Calculated properties

NiMoO4 (space group I41md) by a test of r2SCAN+U's magnetic order (no splitting calculated) → HSE06 mean altermagnetic band splitting 0.000 eV
MnLi2F5 (space group C2/c) by a test of r2SCAN's magnetic order (no splitting calculated) → HSE06 mean altermagnetic band splitting 0.000 eV
CoNa2Cl4 (space group Pnma) by a test of r2SCAN+U's magnetic order (no splitting calculated) → HSE06 mean altermagnetic band splitting 0.000 eV
Ca2CuO2Cl2 (space group I4/mmm) by a test of r2SCAN's magnetic order (no splitting calculated) → HSE06 mean altermagnetic band splitting 0.000 eV
CoCuSrF7 (space group C2/c) by a study of an altermagnet's splitting in HSE06 (with r2SCAN's k-mesh correction) (remark: from a coarse k-mesh) → HSE06 mean altermagnetic band splitting 0.043 eV
OsFe3Li2O8 (space group Cc) by a study of an altermagnet's splitting in HSE06 (with r2SCAN+U's k-mesh correction) (remark: from a coarse k-mesh) → HSE06 mean altermagnetic band splitting 0.058 eV
Mo3Fe2O8 (space group P63mc) by a study of an altermagnet's splitting in HSE06 (with r2SCAN+U's k-mesh correction) (remark: from a coarse k-mesh) → HSE06 mean altermagnetic band splitting 0.002 eV
VNa2F4 (space group Pbam) by a test of r2SCAN+U's magnetic order (no splitting calculated) → HSE06 mean altermagnetic band splitting 0.000 eV